DFT results

OH-terminated amorphous Al2O3 (7.2 OH nm⁻²), reaction C4H7O2* + H2 → nPrCOOH + H* at a full inhibitor layer of butanoic acid (bound by nPrCOOH + OH* → C4H7O2* + H2O; 4.5 per nm²), 1.11 nm² cell, gas at 10 Pa / transition-state theory on optB88-vdW//r²SCAN+rVV10 (remark: r2SCAN+rVV10 missed its lab check on layers' densities and losses; one patch of a glass that a learned potential made; the reference surface relaxed to a lower form; the slab has a lower form) / E_a,des of the gaseous product at 250 °C (Arrhenius) 0.94 eV / 250 °C desorption rate constant of the gaseous product, as log10(k/s⁻¹) 8.2
bare Cu(111), reaction HfCp2Me2 → C12H15Hf* + H* (by C-H scission; HfCp2Me2 = bis(cyclopentadienyl)dimethylhafnium), 0.88 nm² cell, gas at 10 Pa / transition-state theory on rev-vdW-DF2//r²SCAN+rVV10 (remark: this method missed its lab check on sticking probabilities) / log10 of the forward rate constant from the adsorbed state (s⁻¹) at 250 °C 1.9 / base-10 logarithm of the reverse rate coefficient in s⁻¹ at 250 °C 5.2 / log10 of the reactive uptake coefficient at 250 °C -9.4
bare TiN(100) surface, MoCl5 adsorbed on a full inhibitor layer of acetone (bound by acetone → C3H5O* + ½ H2; 3.4 per nm²), 1.78 nm² cell / transition-state theory on optB88-vdW//r²SCAN+rVV10 (remark: not checked against measurements; with estimated vibrations) / activation energy of non-dissociative desorption at 400 °C (Arrhenius) 2.28 eV / log10(k_des/s⁻¹) for molecular desorption at 250 °C -2.7 / log10(k_des/s⁻¹) for molecular desorption at 400 °C 2.2 / log10(k_des/s⁻¹) for molecular desorption at 550 °C 5.3
amorphous HfO2 with 6.7 OH per nm², reaction O-[C3H9Si]* + HfCp(OMe)3 → O-Hf(C5H5)(OMe)2* + [C3H9Si]OMe (HfCp(OMe)3 = (cyclopentadienyl)trimethoxohafnium) at a full inhibitor layer of (dimethylamino)trimethylsilane (bound by SiMe3(NMe2) + H* → SiC3H9* + C2H7N; 2.5 per nm²), 1.19 nm² cell, gas at 10 Pa / transition-state theory on optB88-vdW//r²SCAN+rVV10 (remark: not checked against measurements; from a constrained structure, not a true saddle; one patch of a glass that a learned potential made; with estimated vibrations) / log10 of the forward rate constant from the adsorbed state (s⁻¹) at 250 °C -5.3